Calculated properties

At the DFT-PBEsol level, LaYPd2Ga2 [P-3m1] shows a mean density of states in a window of roughly ±0.2 eV centred on EF of 0.719 states/eV per atom, a Hill-averaged shear modulus GH of 22.16 GPa, a VRH Young's modulus of 61.24 GPa, an elastic stiffness c11 of 162.4 GPa, an elastic stiffness c12 of 96.12 GPa and an elastic stiffness c13 of 65.11 GPa. According to DFT-PBEsol, TiNbHf2N2 [Amm2] has a mean density of states in a window of roughly ±0.2 eV centred on EF of 0.429 states/eV per atom, a direction-averaged Drude plasma frequency of 3.818 eV and a ⟨ρλ⟩ (orientational average) of 14.88 10⁻¹⁶ Ω m².